First-principles data

MoF<sub>6</sub> adsorbed on Mo(110) with a precoverage of 3.6 C<sub>2</sub>H<sub>5</sub> nm⁻², slab cell with a surface area of 1.12 nm² | rev-vdW-DF2 (remark: the layer rearranges into a higher form than its reference, and a lower one may exist) | shortest bond from adsorbate Mo to surface Mo 2.66 Å | shortest bond from adsorbate F to surface Mo 2.15 Å | longest Mo-F bond length within the adsorbate 2.27 Å
Mo(HI)N adsorbed on the Mo/N-terminated (001) surface of β-Mo<sub>2</sub>N | rev-vdW-DF2 | shortest bond from adsorbate Mo to surface Mo 2.43 Å | shortest bond from adsorbate N to surface Mo 2.09 Å | Mo-I bond length within the adsorbate 2.78 Å | I-H bond length within the adsorbate 1.70 Å | Mo-N bond length within the adsorbate 1.82 Å